r2SCAN+rVV10 gives wurtsalt ZnZrN2 (partner: Ag(111), face: (1 1 0)) a DFT (r2SCAN+rVV10) work of adhesion to the silver (111) surface of 1.32 J/m^2, a wetting ratio with the silver (111) surface calculated using r2SCAN with the rVV10 van der Waals correction of 0.56 and a γ_int with Ag(111) (r²SCAN+rVV10) of 1.70 J/m^2. r2SCAN+rVV10 gives SrMgO2 in P3121 (partner: Ag(111), face: (0 1 2)) a DFT (r2SCAN+rVV10) work of adhesion to the silver (111) surface of 1.09 J/m^2, a wetting ratio with the silver (111) surface calculated using r2SCAN with the rVV10 van der Waals correction of 0.46 and a γ_int with Ag(111) (r²SCAN+rVV10) of 1.46 J/m^2. r2SCAN+rVV10 gives orthorhombic perovskite CaTiO3 a DFT (r2SCAN+rVV10) work of adhesion to the silver (111) surface of 0.70 J/m^2, a γ_int with Ag(111) (r²SCAN+rVV10) of 1.87 J/m^2 and a wetting ratio with the silver (111) surface calculated using r2SCAN with the rVV10 van der Waals correction of 0.30.